The (101) facet of MoGeSi (P4/nmm) (t_film = 12.4 Å) was studied in r²SCAN, where its E_vac − E_F equals 4.91 eV.